Computed values

| Formula | Space group | System | Functional | Remark | Result |
|---|---|---|---|---|---|
| second saddle point on the path by which HF and H₃O⁺ together cleave the Si–N bond of the SiCN model compound Si(NH₂)₃-NHSi(CH₃)₃ in water | - | 3 further explicit waters, etchant at 1 mol/L, its parts already together, associative path; at this point: Si-O forms | B3LYP-D4/C-PCM | - | Si(central)–N(leaving) bond length 1.766 Å; magnitude of the imaginary vibrational frequency 74 1/cm; forming Si–O bond distance 2.714 Å; angle between the forming bond and the leaving-group bond 94 deg |
| ion-pair production in the gas phase (e + CClBrI₂ → CClI₂⁺ + Br⁻ + e) | - | - | ωB97M-V//ωB97X-D3(BJ) | not checked against measurements | thermodynamic threshold energy at 0 K 6.57 eV |
| pristine MgO(100) | - | C atom (bonded to 3 H and C) of intact adsorbed acetic acid, surface coverage 0.71 nm⁻² | r²SCAN+rVV10 | at best metastable, as a reacted form is lower | C-H bond distance 1.09 Å; C–C bond length 1.49 Å; vertical distance above the highest heavy atom of the adsorbate-free surface 3.0 Å |
| outward diffusion of H at the ferromagnetic Ni(111) surface | - | from the most stable absorbed state of H at depth 2.15–4.3 Å to that at depth ≤ 2.15 Å, at 2.1 atoms/nm², tunneling ignored | r²SCAN+rVV10 + harmonic transition-state theory on rescaled rev-vdW-DF2 geometries and vibrations | - | log₁₀ rate constant (s⁻¹) at 200 °C 6.8; log₁₀ rate constant (s⁻¹) at 300 °C 7.9; log₁₀ rate constant (s⁻¹) at 400 °C 8.6 |
| one Ni atom on free-standing monolayer h-BN with a four-atom hole (one N and its three neighbours) whose 6 rim atoms each carry one H | - | - | r²SCAN+rVV10 | this method missed its lab check | penetration transition-state energy vs. free atom -0.02 eV; relative energy of the pass-through transition state (zero: Ni atom in its bulk) 4.83 eV; transition-state energy of through-layer migration, adatom on the pristine layer as reference 0.64 eV |
| rutile-phase TiO₂ containing 2 Al in place of Ti and 1 vacant O site per 8 formula units | - | lowest arrangement found, (100) film at 0% biaxial strain, space group Cm, the ideal rutile cell's axes | GGA-PBEsol | not checked against measurements | a 4.549 Å; length of lattice vector b 4.549 Å; c-axis length 2.948 Å; unit-cell volume per formula unit (V/Z) 30.48 Å³; maximum deviation from 90° of the angles between lattice vectors 1.9 deg |
| amorphous In₂O₃ (a-In₂O₃) | - | In atom (bonded to 5 O; 3.37 Å from the defect) at an O vacancy (charge +2; the missing O was bonded to 3 In; nearest metals In at 2.1 Å, In at 2.5 Å, In at 3.3 Å, In at 3.4 Å and In at 3.5 Å) | r²SCAN | not checked against measurements; a learned potential made the glass; includes a lasting rearrangement of the glass; without the cell's charged background, about 0.2 eV higher per unit of positive charge; with the core hole its sign may differ | initial-state contribution to the In 1s binding energy shift from the average over In atoms in the defect-free film 0.09 eV; In 1s BE shift (initial state only, same atom, defective minus pristine) -0.01 eV |
| gas-phase reaction GaMe2(Me-amd) → GaMe2 + Me-amd | - | Me-amd: N,N'-dimethylacetamidinato | a collision-limit estimate on r²SCAN-D4//PBE0-D3(BJ) | not checked against measurements | log10 of an upper bound on the high-pressure rate constant in s⁻¹ at 200 °C -22.6; log10 of an upper bound on the high-pressure rate constant in s⁻¹ at 300 °C -15.2; log10 of an upper bound on the high-pressure rate constant in s⁻¹ at 400 °C -10.0 |
| a free-standing (11-20) film of 6 cation layers cut from α (corundum, R-3c) Al2O3 | - | indexed on a 4.8 × 4.8 × 13.0 Å cell, with 1 H2O taken up on each face per 36 Å² cell | PBEsol on r²SCAN+rVV10 geometries | the same calculation in r2SCAN+rVV10 missed its lab check | surface energy γ (mean of both faces, relative to the crystal and free H2O at 0 K) 1.2 J m⁻²; total-energy change on adsorption per H₂O added to the pristine slab (negative if stabilizing) -2.218 eV |
| gaseous Ge(NH2)4 | - | name: tetraaminogermane | binary-encounter-Bethe (BEB) theory on Hartree-Fock orbitals with an ωB97M-V threshold | not checked against measurements | total ionization cross section at an incident electron energy of 10 eV 0.186 Å²; total ionization cross section at an incident electron energy of 12 eV 0.776 Å²; total ionization cross section at an incident electron energy of 15 eV 2.07 Å²; total ionization cross section at an incident electron energy of 20 eV 4.74 Å²; total ionization cross section at an incident electron energy of 30 eV 8.88 Å²; total ionization cross section at an incident electron energy of 50 eV 12.5 Å² |
| O_i in amorphous InGaZnO₄ with a low mass density of 5.24 g/cm³ | - | at a site where it rests at charge 0 as a peroxide ion, with O bonded to Ga at 1.87 Å, Zn at 2.11 Å, and O bonded to Ga at 1.91 Å, In at 2.54 Å | r²SCAN | a learned potential made the glass; not checked against measurements, and a related check on crystals missed; one site in one model | ε(0/2-) − E_v 0.40 eV |
| bare W(110) | - | reaction Hf(OtBu)4 → C16H35HfO4* + H* (by C-H scission; Hf(OtBu)4 = tetrakis(tert-butoxo)hafnium) at a full inhibitor layer of trimethoxy(propyl)silane (bound by Si(nPr)(OMe)3 → SiC5H13O2* + CH2O* + ½ H2; 2.0 per nm²), 1.48 nm² cell | r²SCAN+rVV10 | not checked against measurements; an unconfirmed saddle; the inhibitors move aside, over an unknown barrier | transition-state energy referenced to the reactants at infinite separation 0.99 eV; activation energy from the adsorbed state 2.06 eV; change in transition-state energy on inhibition, inhibited minus uninhibited, most favourable site on each surface 3.90 eV |
| a shorted capacitor of tetragonal (P4mm) PbTiO3 (001) between Pt(001) electrodes | - | 17 cation planes thick, ending in TiO2, fcc Pt strained to fit the film, abrupt single-domain model, at the interface that the polarization points away from | r²SCAN+rVV10 | not checked against measurements | film–electrode spacing, measured from the outermost cations to the first electrode plane 2.35 Å; out-of-plane buckling of the electrode's atomic layer adjacent to the film 0.00 Å; QTAIM charge per unit area on the closer half of the electrode 1.54 e/nm²; mean O Bader charge (outermost O sites of the film) -1.10 e; signed distance from the film's outermost cation plane to its outermost oxygen atom (outward positive) 0.27 Å |
| clean Ru(0001) | - | N atom (bonded to 2 C and Si, and to Ru of the surface) of intact adsorbed trimethyl(pyrrolidino)silane, surface coverage 0.99 nm⁻² | r²SCAN ΔSCF on r²SCAN+rVV10 geometries | its lab check passed, but had no case like this | E_B(N 1s) (E_F = 0, calibrated to one experimental line) 399.06 eV |
| a-In-Ga-O (cation ratio In:Ga = 1:1) | - | H atom (of a hydroxyl; nearest O at 0.982 and 1.79 Å; its O has In at 2.13 Å (which has 6 O), In at 2.13 Å (5 O)) at interstitial H (charge +1; as a hydroxyl; nearest metals Ga at 2.4 Å, In at 2.7 Å, In at 2.8 Å, Ga at 3.1 Å and Ga at 3.3 Å) | LAK on r²SCAN geometries | such values missed their lab check, which had only other elements; a learned potential made the glass | ²H quadrupole coupling constant C_Q 0.237 MHz; electric field gradient asymmetry parameter 0.07 |
| second intermediate in the aqueous cleavage of the Si-O bond of Si(OH)3-OB(OH)2 (a cluster model of borosilicate glass) by water | - | 3 further explicit waters, in pure water, associative path; at this point: adduct | ωB97M-V/SMD//B3LYP-D4 | - | WBI(Si–O_leaving) 0.52; IAO charge on the central Si atom 1.88 e; IAO partial charge of the leaving oxygen atom -0.87 e |
| Bi⁻ production from gas-phase BiBr by electron attachment with Br atom loss | - | - | PBE0-D3(BJ)//ωB97X-D3(BJ) | not checked against measurements | thermodynamic threshold energy at 0 K 1.61 eV |
| an isolated pair of neutral Rh and Bi atoms | - | lowest electronic state found, classical scattering by the repulsive part of the potential, by centre-of-mass energy | scalar-relativistic CCSD(T) | not checked against measurements | momentum transfer cross-section σ_mt at a collision energy of 100 eV 5.77 Å²; momentum transfer cross-section σ_mt at a collision energy of 300 eV 3.81 Å² |
| MgAlSi | Pnma, orthorhombic | (011) single crystal, in-plane transport perpendicular to [100], fully diffuse surface scattering (p = 0) | r²SCAN + a Boltzmann size-effect model | not checked against measurements; its bulk resistivity comes from a calculation that missed its lab check | resistivity of a 5 nm wide square wire at 295 K 31.8 μΩ·cm; resistivity of a 10 nm wide square wire at 295 K 20.7 μΩ·cm; resistivity of a 20 nm wide square wire at 295 K 15.1 μΩ·cm |
| Ti–N bond cleavage in Ti(OH)₃-NH₂ (a cluster model of an oxidized titanium nitride surface) by HCl in aqueous solution | - | 1 M pre-complexed etchant, +3 explicit H2O, new metal-ligand bond forms first | ωB97M-V/SMD//B3LYP-D4 | this method missed its lab check; a lower path may exist; the metal has fewer neighbors than in many solids, so may react far more easily than its film; the metal may hold too few waters; ωB97M-V's barriers on metals are below measured ones | activation free energy at 25 °C (largest rise from the reactants or any earlier minimum) 116.4 kJ mol⁻¹; lg(k/s⁻¹) per bond from Eyring theory at 25 °C and c(preassociated etchant) = 1 mol/L -7.6 |
| GaSb (gallium antimonide) | - | substitutional ruthenium on the gallium site | DD-RSH-CAM | a charge may not be stable | lowest stable charge state -2 e |
| Ir thermal ALD on Ir(111) with IrCl₃ as the precursor and CH₃CH(CH₃)OH as the co-reactant | - | doses: 10 Pa for 2 s then 100 Pa for 10 s, with 5 s purges | a mean-field microkinetic model on optB88-vdW//rev-vdW-DF2 (worse than guessing on published processes) | this model missed its lab check; unlimited, CVD-like growth from an endless supply of gas, with solid C favoured | net areal density of Ir atoms added per cycle at 400 °C 1400 atoms/nm² |
| bare amorphous HfO₂ surface | - | etch step CHF3(g) → CF2 (near the surface, with no covalent bond to it) + F (on 1 Hf) + H (on 1 O) (CHF3 breaking its C-F bond), periodic surface cell, 1.19 nm² in area | RPBE//r²SCAN+rVV10 | not checked against measurements; one patch of a glass that a learned potential made | reactant adsorption energy before reaction (negative means binding) -0.16 eV; reaction energy from the separated reactants to the product 0.10 eV |
| CaMo₆S₈ | R3̄, rhombohedral | r2SCAN-relaxed structure | LAK + Boltzmann transport with a constant relaxation time | the same calculation in r2SCAN missed its lab check on Hall coefficients for a constant mean free path | low-field ordinary Hall constant at 295 K for a field applied along the a direction (positive if hole-like) 9.12 ×10⁻¹⁰ m³/C; low-field ordinary Hall coefficient R_H at 295 K for B ∥ c 13.7 ×10⁻¹⁰ m³/C; direction-averaged ordinary low-field Hall coefficient R_H at 295 K (negative for electrons) 10.6 ×10⁻¹⁰ m³/C |
| LiPd | P6̄m2, hexagonal | - | r²SCAN + SOC | not checked against measurements | combined area of the spin-up and spin-down Fermi surfaces 25.6 Å⁻²; v_F (Fermi-surface average) 9.47 ×10⁵ m/s; g(E_F), electronic density of states per atom at the Fermi level 0.258 states/(eV atom) |
| the gas-phase dissociative electron attachment e⁻ + InF2I → InFI + F⁻ | - | - | ωB97M-V//ωB97X-D3(BJ) | not checked against measurements | thermodynamic threshold energy at 0 K 1.09 eV |
| Σ17 (410)[001] symmetric tilt grain boundary in fluorite CoSi2 | - | - | r²SCAN | not checked against measurements; may include another fault beside the boundary; a lower structure may exist | work of separation 3.36 J m⁻² |
| rutile tin dioxide | P4₂/mnm, tetragonal | substitutional arsenic on the tin site, charge state +1, free-carrier scattering neglected, directionally averaged | HSE06 (partly with r²SCAN force constants) + T-matrix and Boltzmann transport | the same calculation in r2SCAN missed its lab check on dopants that give free carriers; the defect's scattering is probably a little low | lattice contribution to the thermal conductivity at room temperature with 1 × 10¹⁷ defects per cm³ 47.7 W/mK; 300 K lattice thermal conductivity at a defect density of 1E18 cm-3 47.6 W/mK; lattice thermal conductivity (LTC) with 1 × 10^19 defects/cm^3 at room temperature 46.8 W/mK; lattice thermal conductivity (LTC) with 1 × 10^20 defects/cm^3 at room temperature 40.9 W/mK; k_L (300 K, defect conc. 1e21 cm⁻³) 24.2 W/mK |
| the gas-phase dissociation NbS2 → NbS + S | - | - | CCSD(T)//ωB97X-D3(BJ) | not checked against measurements | bond dissociation energy at 0 K 5.07 eV |
| clean Pt(111) | - | one impact of a neutral 14.3 eV Xe atom, incident angle 45° (0° = normal), undeflected path 1.72 Å from one Pt and 1.99 Å from a second, both in the topmost layer, sample at 0 K, frame with the highest force on the projectile | r²SCAN+rVV10 on r²SCAN geometries | not checked against measurements; one trajectory, not a mean | potential energy V (zero for the slab at rest with the projectile far away) 3.42 eV |
| elementary reaction *Al(acac)Cl₂ → *Al(acac)Cl + *Cl over Al/Co-terminated CoAl(110) | - | acac: acetylacetonate | r²SCAN+rVV10//rev-vdW-DF2 | this method puts whole depositions too far uphill; the program warned about an electronic state; the slab's lower magnetic state isn't used | energy change of the surface reaction, each species adsorbed on its own -0.12 eV |
| gaseous c-C4H2F4 | - | name: 3,3,4,4-tetrafluorocyclobutene | ωB97X-D3(BJ) | - | shortest distance between two bonded carbon atoms 1.335 Å; longest C–C bond distance 1.568 Å; bond distance d(C–H) 1.082 Å; bond distance d(C–F) 1.351 Å |